Calculated properties

- wurtzite gallium nitride in P63mc, manganese–fluorine complex (Mn_Ga–F_i), charge +2, spin 1/2, about Cs symmetry, nucleus: Ga with 4 N at 1.90 to 2.03 Å, 3.51 Å from the atom with the most spin: HSE06 (remark: may be spin-contaminated; the isotropic part lacks core polarization) gallium-69 hyperfine parameter along the principal axis of weakest coupling 42.4 MHz, intermediate-magnitude principal value of the ⁶⁹Ga hyperfine tensor 47.4 MHz, largest-magnitude principal value of the ⁶⁹Ga hyperfine tensor 48.2 MHz